Simulation summary

formula & space group & theory & largest atomic moment [μB] & magnetisation [T] & lead of parallel spins over the best other order [meV per magnetic atom] \\
\hline
CuWF8 & #2 & r2SCAN+rVV10 & 0.72 & 0.00 & -51 \\